Calculated properties

| compound | symmetry | case | functional | result |
|---|---|---|---|---|
| LiCdVF6 | P-31c | - | r2SCAN | highest spin moment of any atom 1.850 Bohr magnetons |
| InGaSeS | P3m1, trigonal | at 4 GPa | PBE+D3(BJ) | ΔV/V0 -9.031 % |
| ellisite (Tl3AsS3) | - | - | PBEsol | theoretical band-gap energy 0.71 eV |
| Na2VNO6 | R32, rhombohedral | - | PBEsol | formation energy per atom -1.44 eV atom⁻¹ |